Simulation summary

SCAN+rVV10 predicts that AcAt3(0001) (P63/m, No. 176) (4.9 Å thick) has an electron affinity of 3.1 eV.
r²SCAN predicts that SnAlBa2As (P21/m, No. 11) has a shear modulus (Hill average) of 16.71 GPa, a Young's modulus (Hill average) of 42.20 GPa, a Poisson's ratio (Hill average) of 0.263, a longitudinal speed of sound in a polycrystal of 3.394 km/s, a transverse speed of sound in a polycrystal of 1.925 km/s and an elastic Debye temperature of 192.2 K.
v2-sregTM predicts that GaIn2As2Sb(10-10) (P-3m1, No. 164) (6.8 Å thick) (remark: doubtful) has a density of states within about 0.2 eV of the Fermi level of 0.408 states/eV per atom.
PBEsol gives SnSi7C8 (R3m) an energy of formation of -0.1 eV/atom.
HISS predicts that AuZr8(100) (I4/mmm, No. 139) (19.1 Å thick) has a calculated band gap of 0.0 eV.
r²SCAN predicts that I_Se (3-fold site) in CuBSe2 (C2/m, No. 12) (substitution level 1/16) has a substitution energy of 0.4 eV.
TASK predicts that Zn2PdCaGe (Imm2, No. 44) has a calculated band gap of 0.0 eV.
optB88-vdW gives the (100) surface of Lu2Ni2In (P4/mbm) (3.6 Å film) (remark: doubtful: it includes the strain energy of another functional's geometry) a surface energy of 1.5 J/m2.
HSE06 predicts that AgCuSc2O4 (P2/m, No. 10) has an energy of mixing from ScCuO2 and ScAgO2 in the R-3m structure of 15.42 meV/atom.
PET-MAD-S 1.6 (machine-learned potential) gives Ra_Cs in cubic potassium cesium antimonide (substitution level 1/8) a substitution energy of 0.3 eV.
HSE06 predicts that Ta2HfSi2 (P4/mbm, No. 127) has a density of states within about 0.4 eV of the Fermi level of 0.204 states/eV per atom.
GAM gives Mo_W in WTiP2 (P-3m1, No. 164) (substitution level 1/9) (remark: doubtful: it relaxed to a cell whose proportions differ from the given one's by over 8%) a density of states within about 0.4 eV of the Fermi level of 0.346 states/eV per atom.